Calculated properties

We ran DFT (r2SCAN) on MgIrAl<sub>2</sub> (Cmcm, orthorhombic) and found that its absolute value of the nuclear quadrupole coupling constant of aluminum is 9.45 MHz and its max. NQR freq. (Al) is 2.78 MHz.